Computed values

We ran PET-MAD-S 1.6 (machine-learned potential) on moissanite-6H (silicon carbide) (initial symmetry P63mc, configuration 1) and found that its relative energy E_rel (reference: P3m1 structure) is -1.37 meV per atom.